First-principles data

compound & case & functional & remark & common logarithm of the net per-site reaction rate in s⁻¹ at 150 °C, competition from other reactions ignored & common logarithm of the net per-site reaction rate in s⁻¹ at 250 °C, competition from other reactions ignored & common logarithm of the net per-site reaction rate in s⁻¹ at 350 °C, competition from other reactions ignored \\
\hline
methyl-functionalized amorphous SiO$_{2}$ (model of SiOCH) with 2.8 Si-CH$_{3}$/nm² and 1.4 OH/nm² & reaction O-H* + AlEt3 → O-AlEt2* + C2H6 (AlEt3 = triethylaluminium) at a full inhibitor layer of (dimethylamino)trimethylsilane (bound by SiMe3(NMe2) + H* → SiC3H9* + C2H7N; 0.7 per nm²), 1.45 nm² periodic slab, gas held at 10 Pa & transition-state theory on rev-vdW-DF2//r2SCAN+rVV10 & not checked against measurements; one patch of a glass that a learned potential made; the slab may have a lower form; with estimated vibrations & -9.2 & -7.9 & -7.0 \\